DFT results

At the transition-state theory on rev-vdW-DF2//r2SCAN+rVV10 level, the reaction O-WCl5* + H2O → O-WCl4(OH)* + HCl (co-reactant's ligand exchange; following O-H* + WCl6 → O-WCl5* + HCl; the grafted W is bonded to one O of the surface) on α-cristobalite SiO₂(101) at a hydroxyl coverage of 4.9 nm⁻² (one OH per silanol Si) (lateral cell size 1.63 nm²) (remark: r2SCAN+rVV10 missed its lab check on barriers) shows a log10 of the reaction rate per free site (s⁻¹) from the gas phase at 1 Torr and 100 °C of -5.8, a log10 of the reaction rate per free site (s⁻¹) from the gas phase at 1 Torr and 200 °C of -4.3, a log10 of the reaction rate per free site (s⁻¹) from the gas phase at 1 Torr and 300 °C of -3.3, a log10 of the reaction rate per free site (s⁻¹) from the gas phase at 1 Torr and 400 °C of -2.5, a log10 of the rate constant (s⁻¹) for reaction from the adsorbed state at 100 °C of -3.8 and a log10 of the rate constant (s⁻¹) for reaction from the adsorbed state at 200 °C of -0.5. At the r2SCAN with a full core hole level, an O atom (neighbours Zn at 1.90 Å (which has 5 O), In at 2.13 Å (5 O), In at 2.14 Å (6 O)) in amorphous indium gallium zinc oxide with an atomic ratio of In:Ga:Zn = 10:1:1 (no defects, quench #5, broadening = 1 eV, energy calibrated to expt. ZnO peak) (remark: such values missed their lab check; a learned potential made the glass) shows an O K-edge XANES onset energy at σ = 0.25 Mb of 530.81 eV, an O K-edge XAS intensity-weighted average energy (IWAE, 528–548 eV) of 538.32 eV, an energy position of peak 1 of 5 in the O K-edge X-ray absorption near-edge structure of 533.0 eV, an O K-edge absorption peak energy (2nd of 5 peaks) of 536.2 eV, an O K-edge absorption peak energy (3rd of 5 peaks) of 538.4 eV and an O K-edge XANES peak energy (peak 4 of 5) of 544.3 eV. According to RPBE ΔSCF on r2SCAN+rVV10 geometries, a surface Co atom (bonded to 9 Co, and to 2 C and Ru of the adsorbate; 0.1 Å above the adsorbate-free surface's top heavy atom) beside intact adsorbed (benzene)(1,3-cyclohexadiene)ruthenium on clean Co(0001) (at a coverage of 1.19/nm²) (remark: its lab check passed, but had no case like this; partly dissociated, with a bond stretched by over 18%; about the mean of a spin-split line) has a ΔBE(Co 2p3/2) vs. the substrate peak of 0.09 eV. At the transition-state theory on r2SCAN+rVV10 level, a single Ru adatom on graphene under 1.5% of biaxial tension (remark: this method missed its lab check on barriers) shows a jump rate per path along the easiest diffusion direction at 25 °C of 4600 s⁻¹, a jump rate per path along the easiest diffusion direction at 100 °C of 360000 s⁻¹, a jump rate per path along the easiest diffusion direction at 250 °C of 5.1e+07 s⁻¹ and a jump rate per path along the easiest diffusion direction at 400 °C of 8e+08 s⁻¹. At the PBE0-D3(BJ)//ωB97X-D3(BJ) level, the post-reactive complex for RhF₆ + Zn(C₂H₅)₂ → Rh(C₂H₅)F₅ + Zn(C₂H₅)F (ligand exchange, gas phase) (quartet state) (remark: not checked against measurements) shows a ΔH_298 with respect to the isolated reactants of -503.3 kJ/mol. At the r2SCAN on HSE06 geometries level, a gallium–boron defect pair (Ga_Mg–B_Mg) in MgO (charge +1, spin 1/2, about Cs symmetry, nucleus: O with 6 Mg at 2.09 to 2.12 Å, 2.99 Å from the atom with the most spin) (remark: this charge is never the stable one) shows a C_Q(¹⁷O) of 0.45 MHz and a Voronoi spin population of the atom of 0.002 electrons. According to LC-ωPBE-D3(BJ)/SMD//B3LYP-D4, Si-Ge bond breaking by HF₂⁻(aq) in SiGe modeled as a Si(OH)₂F-GeH₃ cluster (3 added explicit waters, c(etchant) = 1 mol/L, along the associative path) (remark: this method missed its lab check) has a Gibbs free energy of association of the separated reactants into the reactant complex at 25 °C of 17.2 kJ/mol, a Gibbs energy of activation Δ‡G for TS1 measured from the isolated reactants (formation of the Si-F bond, 25 °C) of 35.3 kJ/mol, a ΔG for forming the first intermediate, an adduct, from the separate reactants at 25 °C of 18.9 kJ/mol, a Gibbs energy of the Si–Ge cleavage transition state (TS2) at 25 °C measured from the reactants at infinite separation of 68.9 kJ/mol, a relative free energy of the bond-cleaved second intermediate bearing a new group on its center (25 °C, sum of isolated reactants set to zero) of 38.7 kJ/mol and a ΔG(TS3, 3 H transfers) vs. separated reactants at 25 °C of 38.6 kJ/mol. According to r2SCAN+rVV10//rev-vdW-DF2, the elementary step COH* → OH* + C* on NiAl(100) with Al termination (remark: not checked against measurements) has a ΔE_rxn (species adsorbed separately) of -2.90 eV. According to HSE06-D3(BJ) on r2SCAN+rVV10 geometries, a PtS₂-supported PtSSe layer (Se-Pt-S bottom to top) under the AbC AcB → AbC BaC sliding transition (stacking listed bottom to top, anions in uppercase, layers strained to a common in-plane lattice constant) (remark: not checked against measurements) has a change in the electrostatic potential offset (upper vacuum plateau minus lower) of -176.7 mV and a switchable vertical polarization in 2D (half the absolute difference in areal dipole density between the two states) of 0.782 pC/m. At the rev-vdW-DF2 on r2SCAN+rVV10 geometries level, one N2 molecule in a-GeSe₂ (energetically preferred site in one glass model, centered 3.28 Å from the nearest atom of the unperturbed network, closest approach N–Se at 3.33 Å) (remark: not checked against measurements; a learned potential made the glass) shows a dissolution energy (referenced to the free gas, negative if favorable) of -0.13 eV. According to r2SCAN+rVV10 on rescaled r2SCAN geometries, one helium atom captured by a single vacancy in W in Pm3̄n, no. 223 (the lowest of the inequivalent W sites, He next to 14 W, including the vacancy's formation, He taken from He gas) (remark: not checked against measurements) has an E_sol (no ZPE) of 5.66 eV and an E_sol incl. r2SCAN ZPE of 5.74 eV. According to rev-vdW-DF2, atomic N adsorbed on Rh(111) precovered with 3.0 CH2CHCH2 per nm² (1.01 nm² cell) has a smallest bond length between N of the adsorbate and Rh of the surface of 1.90 angstrom. At the RPBE ΔSCF on r2SCAN+rVV10 geometries level, a Cl atom (bonded to Ti of the surface; one of 3 alike) of reacted WCl6 (split into Cl3W (on Si and Ti) and 3 × Cl (on Ti)) on bare C54-phase TiSi₂(001) (at a coverage of 0.64/nm²) (remark: its lab check passed, but had no case like this; the thin slab distorts; the surface is metastable, as it has a lower form; other products may be lower) shows a Cl 2p3/2 BE (vs. E_F, one-point calibration to experiment) of 197.89 eV. At the DD-PBE0 on HSE06 geometries level, a titanium–lanthanum defect pair (Ti_Zr–La_Zr) in monoclinic ZrO₂ (charge 0, spin 1/2, about C1 symmetry, nucleus: Ti with 6 O at 1.85 to 2.14 Å, part of the defect, 2.89 Å from the atom with the most spin) (remark: not checked against measurements; a lower, rearranged state exists) shows an e²qQ/h of ⁴⁷Ti of -16.8 MHz. According to r2SCAN+rVV10//rev-vdW-DF2, the reaction Hf(N(CH3)2)2* + H* → Hf(N(CH3)2)* + HN(CH3)2* on Hf/N-terminated HfN(100) (remark: the same calculation in rev-vdW-DF2 missed its lab check; the saddle is only one stage's, and another may be higher; a much lower path may exist; DFT didn't follow the whole path) has an energy barrier measured from the isolated adsorbed reactants of 2.80 eV. According to r2SCAN molecular dynamics, a primary knock-on aluminum atom in AlAs in F4̄3m, no. 216 (144-atom simulation box at 0 K, individual trajectory at recoil energy 10.9 eV, 4 bonded As neighbours, impulse along [0.27 -0.77 1] at 48° to the direction towards one of them, Al atom 3.9 Å forward along the recoil axis and 1.0 Å off it) has a PE at 3.84 fs, referenced to the perfect lattice of 0.49 eV, a PE at 5.14 fs, referenced to the perfect lattice of 0.84 eV, a PE at 7.82 fs, referenced to the perfect lattice of 1.71 eV, a PE at 10.64 fs, referenced to the perfect lattice of 2.63 eV, a PE at 16.74 fs, referenced to the perfect lattice of 3.50 eV and a PE at 24.86 fs, referenced to the perfect lattice of 3.83 eV. At the harmonic transition-state theory on r2SCAN+rVV10//rev-vdW-DF2 level, the reaction Zn(C2H5)2* → Zn(C2H5)* + C2H5* on Ir(111) precovered with 4.8 C2H5 per nm² (1.03 nm² cell) (remark: the same calculation in rev-vdW-DF2 missed its lab check on clean surfaces' barriers; may be too fast, as any rise to the separated fragments isn't counted) shows a log10 of the reactive sticking coefficient at 300 °C, neglecting site blocking by the layer of 0.0. At the PBEsol on HSE06 geometries level, Sc on Hf's site next to interstitial Li in monoclinic HfO2 in P21/c (charge +1, spin 1/2, about C1 symmetry, nucleus: Sc with 7 O at 2.04 to 2.27 Å and 1 Li at 2.43 Å, part of the defect, 2.19 Å from the atom with the most spin) (remark: transition-metal guests' couplings missed their lab check) shows an isotropic ⁴⁵Sc hyperfine coupling constant A_iso of -7.15 MHz and an anisotropic hyperfine constant b of ⁴⁵Sc (A∥ = a + 2b) of 0.29 MHz. According to r2SCAN+rVV10, initially bare 4H-SiC(112̄0) after adsorption of 0.9 HBr per nm² (A = 1.07 nm² per surface cell) has a mean Bader charge of added H bonded to 1 C of 0.05 e and a mean H-C bond length for added hydrogen bonded to 1 C of 1.098 angstrom. According to HSE06 on r2SCAN geometries, a Zn atom (bonded to 3 O; to 5 O without the defect; 3.62 Å from the defect) at an O vacancy holding two H (charge +2; as one H on metal and a hydroxyl; the missing O was bonded to 2 Ga and 1 Zn; nearest metals Ga at 1.7 Å, Zn at 2.0 Å, Ga at 2.9 Å, Zn at 3.0 Å and Ga at 3.3 Å) in amorphous oxide of Ga and Zn in the atomic ratio 1:5 (remark: such values missed their lab check; a learned potential made the glass; the sign means little, as η is near 1) has a C_Q (e²qQ/h) of ⁶⁷Zn of -49.0 MHz. According to transition-state theory with Eckart tunneling on r2SCAN-D4//ωB97X-D3(BJ), the gas-phase reaction HfCp2Cl2 + cyclo[OSiH2OSiH2] → Hf(OSiH2OSiH2(cyclo[CHCHCHCHCH]))CpCl2 (second reactant: a molecular model of a siloxane ring of two Si; surface modeled: silica) (remark: not checked against measurements) has a log₁₀ of the rate coefficient in cm³ molecule⁻¹ s⁻¹ at 100 °C in the high-pressure limit of -22.6, a log₁₀ of the rate coefficient in cm³ molecule⁻¹ s⁻¹ at 200 °C in the high-pressure limit of -21.1, a log₁₀ of the rate coefficient in cm³ molecule⁻¹ s⁻¹ at 300 °C in the high-pressure limit of -20.0 and a log₁₀ of the rate coefficient in cm³ molecule⁻¹ s⁻¹ at 400 °C in the high-pressure limit of -19.2. At the LAK on r2SCAN geometries level, an O atom (bonded to 3 In and 1 Ga at 2.08 to 2.17 Å) in amorphous oxide of In and Ga in the atomic ratio 2:1 (melt-quench model no. 6, without defects) (remark: such values missed their lab check; a learned potential made the glass) shows a ¹⁷O NMR quadrupolar coupling parameter C_Q of 0.53 MHz. According to r2SCAN on HSE06 geometries, a strontium–aluminum defect pair (Sr_La–Al_La) in A-type La₂O₃ (charge 0, spin 1/2, about C1 symmetry, nucleus: O with 1 Al at 1.79 Å and 3 La at 2.49 to 3.24 Å, 2.74 Å from the atom with the most spin) (remark: a lower, rearranged state exists) has a C_Q(¹⁷O) of 2.31 MHz and a Voronoi spin population of the atom of 0.147 electrons. According to PBEsol ΔSCF on r2SCAN geometries, a sulfur–arsenic defect pair (S_Ge–As_Ge) in Ge (at the measured lattice, charge +1, atom: S with 3 Ge at 2.37 to 2.38 Å, part of the defect) (remark: such values missed their lab check, which had only other elements; one k-point can split like atoms by about 0.3 eV; less sure, as charge may have moved towards the hole) has a ΔE_B(S 2p) relative to S_Ge (q = 0) of 0.12 eV.